{"compound": "Mg14ZrNi", "space_group": "#187", "method": "optPBE-vdW", "D(E) averaged from about 0.4 eV below to about 0.4 eV above E_F [states/eV per atom]": 0.500}
{"compound": "SrCu3", "space_group": "#166", "system": "substitutional Ag impurity at the Cu site (Ag_Cu) (site 1 of 2), 16.7% Ag doping", "method": "DFT-r2SCAN", "D(E) averaged from about 0.4 eV below to about 0.4 eV above E_F [states/eV per atom]": 0.368}
{"compound": "Ti2Mo2AlC3", "space_group": "#156", "system": "substitutional N impurity at the C site (N_C) (site 6 of 6), 16.7% N doping", "method": "DFT-r2SCAN", "D(E) averaged from about 0.4 eV below to about 0.4 eV above E_F [states/eV per atom]": 0.445}
{"compound": "LaRh4Sn6", "space_group": "I-42m", "system": "Pb substituting for Sn (site 1 of 2), 1 in 18", "method": "DFT-r2SCAN", "D(E) averaged from about 0.4 eV below to about 0.4 eV above E_F [states/eV per atom]": 0.408}
{"compound": "Ni5InTe", "space_group": "#123", "system": "neutral Ni monovacancy (V_Ni) (12-fold site), simulation box of 28 atoms", "method": "DFT-r2SCAN", "D(E) averaged from about 0.4 eV below to about 0.4 eV above E_F [states/eV per atom]": 0.575}
{"compound": "MnAl5", "space_group": "P6322", "system": "neutral Al vacancy (site 1 of 3), 36-atom cell", "method": "DFT-PBEsol", "D(E) averaged from about 0.4 eV below to about 0.4 eV above E_F [states/eV per atom]": 0.347, "total magnetic moment per cell [μB]": 0.011, "largest atomic spin magnetic moment [μB]": 0.105}
{"compound": "CaAl3Ge", "space_group": "P1", "system": "neutral Al-on-Ge antisite, 25-atom cell", "method": "MS-B86bl", "D(E) averaged from about 0.4 eV below to about 0.4 eV above E_F [states/eV per atom]": 0.387}
{"compound": "Cr3CoB2", "space_group": "Fmm2", "method": "DFT-r2SCAN", "D(E) averaged from about 0.4 eV below to about 0.4 eV above E_F [states/eV per atom]": 0.597}
{"compound": "Cu3Au-type TaIr3", "system": "substitutional W impurity at the Ta site (W_Ta), substituted fraction x = 1/8", "method": "DFT (LDA)", "D(E) averaged from about 0.4 eV below to about 0.4 eV above E_F [states/eV per atom]": 0.403}
{"compound": "LaRh6Sn4", "space_group": "#187", "method": "DFT-HSE06", "D(E) averaged from about 0.4 eV below to about 0.4 eV above E_F [states/eV per atom]": 0.312, "isotropic shear modulus μ (Hill approximation) [GPa]": 59.44, "modulus of elasticity (Hill average) [GPa]": 159.0, "C11 [GPa]": 232.4, "C12 [GPa]": 128.5, "C13 [GPa]": 131.0}
{"compound": "TiCo2B4", "space_group": "#71", "method": "MS-B86bl", "D(E) averaged from about 0.4 eV below to about 0.4 eV above E_F [states/eV per atom]": 0.422}
{"compound": "HfBi3", "space_group": "Cmcm", "method": "DFT-PBEsol", "D(E) averaged from about 0.4 eV below to about 0.4 eV above E_F [states/eV per atom]": 0.546, "isotropic shear modulus μ (Hill approximation) [GPa]": 31.40, "modulus of elasticity (Hill average) [GPa]": 81.79, "VRH Poisson's ratio": 0.302, "v_L (polycrystal) [km/s]": 2.995, "shear sound speed (polycrystalline) [km/s]": 1.594}